Calculated properties

| Crystal | System | Method | Remark | Relaxed nearest-neighbor H–Sc distance for the added H [Å] | Relaxed nearest-neighbor H–N distance for the added H [Å] | Relaxed nearest-neighbor H–Al distance for the added H [Å] |
|---|---|---|---|---|---|---|
| shorted parallel-plate capacitor made of (0001)-oriented WZ Al₀.₆₇Sc₀.₃₃N and (111)-oriented, titanium-terminated TiN electrodes | 8 cation planes thick, ordered alloy with zigzag chains of the rarer cation, rock-salt TiN strained to fit the film, abrupt single-domain model, polarized from bottom to top, with one added H atom in the layer of cation plane 3 from the bottom, one per 55 Å², neutral cell | r2SCAN+rVV10 | not checked against measurements; the electrode is strained by up to 5.6% | 2.61 | 1.03 | 2.05 |